Crystal & Space group & Theory & Result \\
\hline
W2MoN5 & Cm & DFT-r2SCAN & cohesive energy of the solid 6.18 eV/atom; D(E$_F$) 0.02 per eV per atom \\
NiZrWN4 & P2/c & DFT-r2SCAN & cohesive energy of the solid 6.05 eV/atom \\